HSE06 hybrid DFT run on quartz (SiO2) (#154), fluorine replacing oxygen paired with a fluorine interstitial, charge -1, spin 1/2, about C1 symmetry, nucleus: O with 2 Si at 1.59 to 1.69 Å, 3.95 Å from the atom with the most spin (remark: this charge is never the stable one) finished: isotropic ¹⁷O hyperfine coupling a = -5.08 MHz, axial ¹⁷O hyperfine coupling b (A∥ = a + 2b) = -1.12 MHz, quadrupole coupling eQVzz/h of ¹⁷O = -5.54 MHz, field-gradient asymmetry η = 0.14, net spin on the atom (in its Voronoi cell) = 0.008 electrons, net s spin on the atom (in its PAW sphere) = 0.001 electrons